Simulation summary

formula	space group	system	functional	remark	result
RuIrO$_4$	No. 113	-	TPSS	-	density of states within about 0.4 eV of the Fermi level 0.476 states/eV per atom
NbP	No. 194	-	PBE	-	density of states within about 0.4 eV of the Fermi level 0.413 states/eV per atom
Pt3NiSi4	P21/m	-	r²SCAN	-	density of states within about 0.4 eV of the Fermi level 0.252 states/eV per atom
Ni7Ag	Fm-3m	Co substituting for Ni (next to 2 Ag and 10 Ni), 3.57% Co	PBEsol	-	density of states within about 0.4 eV of the Fermi level 1.534 states/eV per atom; spin polarisation near the Fermi level -58.47 %; largest spin moment on one atom 1.777 μB
MoSi$_4$C$_5$	No. 156	neutral $\mathrm{V_{C}}$ center (site 5 of 5), cell size N$_{atoms}$ = 40	LDA	doubtful: the average over energy may be far from the value at the Fermi level itself, and can even change the other way	density of states within about 0.4 eV of the Fermi level 0.262 states/eV per atom
Ta$_2$PdSe$_6$	-	$\mathrm{Cl_{Se}}$ center (site 3 of 3) in a sheet, dopant: Cl, 16.7%	PBEsol	-	density of states within about 0.4 eV of the Fermi level 0.283 states/eV per atom
A15 Cr$_3$Si	-	-	LDA	-	density of states within about 0.4 eV of the Fermi level 0.708 states/eV per atom
TiTe2	Fd-3m	-	PBE	-	density of states within about 0.4 eV of the Fermi level 0.485 states/eV per atom
ZrNbCN	No. 160	$\mathrm{B_{C}}$ center, dopant: B, 25%	LAK	-	density of states within about 0.4 eV of the Fermi level 0.304 states/eV per atom
TaVN	No. 129	neutral vanadium-on-Ta antisite defect, cell size N$_{atoms}$ = 24	r²SCAN	-	density of states within about 0.4 eV of the Fermi level 0.492 states/eV per atom
NiCuAl2	P4/mmm	-	AM05	-	density of states within about 0.4 eV of the Fermi level 0.241 states/eV per atom
LiPd$_7$	No. 225	-	r²SCAN	doubtful	density of states within about 0.4 eV of the Fermi level 1.110 states/eV per atom
ZrMoS$_4$	No. 187	-	optB86b-vdW	-	density of states within about 0.4 eV of the Fermi level 0.187 states/eV per atom
GeSi$_2$C$_2$Sn	No. 8	-	PBE	-	density of states within about 0.4 eV of the Fermi level 0.227 states/eV per atom
ordered Si$_{0.5}$Ge$_{0.25}$Sn$_{0.25}$	No. 187	neutral $\mathrm{V_{Sn}}$ center, cell size N$_{atoms}$ = 32	PBEsol	-	density of states within about 0.4 eV of the Fermi level 0.231 states/eV per atom
AlVC$_2$	No. 156	$\mathrm{Ti_{V}}$ center (4-fold site), 1 out of 8	PBEsol	-	density of states within about 0.4 eV of the Fermi level 0.316 states/eV per atom